First-principles data

(001)-oriented cubic zirconium nitride surface, film 11.5 angstroms in thickness | DFT-PBE | DOS within ~0.2 eV of EF: 0.353 states/eV per atom
InGaPSb (R3m) | DFT-PBE | DOS within ~0.2 eV of EF: 0.153 states/eV per atom | mean Fermi velocity ⟨vF⟩: 3.621 10⁵ m/s
TiN (titanium nitride), (001) slab, film 10.4 angstroms in thickness | DFT (LDA) | DOS within ~0.2 eV of EF: 0.409 states/eV per atom
NbSiC2 (R3m), (11-20) surface, 9.6 Å film | DFT-PBE | DOS within ~0.2 eV of EF: 0.315 states/eV per atom
Rh (rhodium), (11-20)-oriented slab, t ≈ 8 Å, outermost Rh atoms replaced with Pd | DFT-PBE | DOS within ~0.2 eV of EF: 1.942 states/eV per atom
Ti2VCN2 (P-3m1), (10-10) surface, 10.4 Å film | DFT (LDA) (remark: doubtful) | DOS within ~0.2 eV of EF: 0.502 states/eV per atom
(001)-oriented bcc indium surface, film 5.7 angstroms in thickness | DFT-PBE | DOS within ~0.2 eV of EF: 0.598 states/eV per atom
(101)-oriented Th2Cu surface (I4/mcm), film 4.4 angstroms in thickness | DFT-PBEsol | DOS within ~0.2 eV of EF: 1.257 states/eV per atom
GaSbTe3 (R3m), two-dimensional crystal, 2 monolayers | DFT (LDA) (remark: doubtful) | DOS within ~0.2 eV of EF: 0.310 states/eV per atom
(100)-oriented VWN2 surface (Imm2), film 8.5 angstroms in thickness | DFT-r2SCAN | DOS within ~0.2 eV of EF: 0.381 states/eV per atom
(110)-oriented TiNbCN surface (P4/mmm), film 4.3 angstroms in thickness | DFT-PBEsol | DOS within ~0.2 eV of EF: 0.408 states/eV per atom
(100)-oriented ScTaB2 surface (Pmn21), film 6.3 angstroms in thickness | DFT-PBEsol | DOS within ~0.2 eV of EF: 0.413 states/eV per atom
CoPt2Ni (Pmmm), (110) surface, 4.3 Å film | DFT-PBEsol | DOS within ~0.2 eV of EF: 1.566 states/eV per atom | spin polarisation in the vicinity of the Fermi level: -51.93 % | largest atomic spin magnetic moment: 1.988 μ_B
Au (gold), (111) slab, film 11.8 angstroms in thickness | DFT-r2SCAN | DOS within ~0.2 eV of EF: 0.291 states/eV per atom
YVRu2 (P4/mmm) | DFT-PBEsol | DOS within ~0.2 eV of EF: 0.750 states/eV per atom | mean Fermi velocity ⟨vF⟩: 2.721 10⁵ m/s
1T-platinum diselenide (P-3m1) | PBE+D3(BJ) | DOS within ~0.2 eV of EF: 0.252 states/eV per atom